DFT results

intermetallic EuAg5 (P6/mmm)
functional: DFT (PBEsol)
electron-phonon coupling strength in the minority spin channel: 0.23
spin-resolved λtr for the minority channel: 0.24

chalcopyrite magnesium silicon phosphide (I-42d)
functional: r2SCAN meta-GGA
largest component of the Pockels tensor: 2.73 pm/V
largest product of the cubed refractive index and the Pockels coefficient: 58.6 pm/V
max. EO figure of merit n³r/εr (εr parallel to the field): 5.81 pm/V

CaCoTeO6 (C2)
functional: r2SCAN+U
upper limit of the phonon spectrum: 733 cm-1
highest long-wavelength LO phonon frequency ωLO: 728 cm-1
average phonon frequency: 407 cm-1
ΘD from the first moment of the phonon DOS: 780 K
width of the widest forbidden frequency range between phonon bands: 87 cm-1
zero-point energy (ZPE): 75.6 meV per atom

calcium chromate(V) (C2)
functional: r2SCAN+U and HSE06
total (electronic + ionic) dielectric constant: 22